Compound; Space group; System; Method; Remark; Result
dehydrated amorphous SiO2 with strained, exposed Si sites and 1.4 free OH/nm²; -; "O atom (bonded to C and Hf; one of 2 alike) of intact adsorbed Hf(OMe)4, areal coverage of 0.69 per square nanometer"; r²SCAN ΔSCF on r²SCAN+rVV10 geometries; "its lab check passed, but had no case like this; one small patch, and a learned potential made the glass; the surface is metastable, as it has a lower form; at best metastable, as a reacted form is lower"; "O 1s binding energy (referenced to the vacuum level of the adsorbate-free surface, calibrated to one measured line) 537.94 eV; binding energy offset of the oxygen 1s photoemission peak from the substrate's own peak -0.23 eV; initial-state part of BE(O 1s) − BE(substrate O 1s) 0.23 eV; screening component of the substrate-referenced oxygen 1s binding-energy shift -0.46 eV"
a free-standing (110) film of 6 cation layers cut from tetragonal (P42/nmc) Hf0.5Zr0.5O2; -; indexed on a 3.6 × 3.6 × 5.2 Å cell, Hf and Zr in alternate planes, with 1 × (3 O replaced by 2 N) on each face per 26 Å² cell; LDA on r²SCAN+rVV10 geometries; "not checked against measurements; the film left that phase as it relaxed, and what it became depends on the search"; "slab excess energy over the bulk crystal and isolated NH3 and H2O at 0 K, divided by the combined area of both faces 4.782 J m⁻²; ΔE vs. bulk m-phase (P21/c) and free NH3 and H2O at 0 K 1389.3 meV per cation; total energy change from the clean film per replacement of 3 O by 2 N, with NH3 uptake and H2O release (exothermic if negative) 4.245 eV; vacuum-level difference ΔE_vac between the two sides (absolute value) 0.04 eV"
monoclinic Ga2O3; -; germanium-for-gallium substitution (Ge_Ga), charge +1, on the Ga site with 4 O at 1.84 to 1.87 Å, atom: O with 1 Ge at 1.78 Å and 3 Ga at 2.06 to 2.18 Å, 1.8 Å from the defect; r²SCAN ΔSCF; such values missed their lab check; "O 1s core-level shift relative to the same site in the perfect crystal 0.84 eV; O 1s core-level binding energy shift relative to the average over O sites in the perfect crystal 0.94 eV; initial-state contribution to the O 1s core-level shift relative to the same site in the perfect crystal 0.82 eV; final-state contribution to the O 1s core-level shift relative to the same site in the perfect crystal 0.02 eV"
Cu2O; Pn-3m; P on Cu's site; G0W0 from r²SCAN + r²SCAN relaxation energies; "spin-orbit coupling matters here, and is left out; a charge may not be stable; the carriers probably lie mostly on the host's atoms; not converged with the cell's size; not checked against measurements"; ε(−1/−2) − Ev 1.41 eV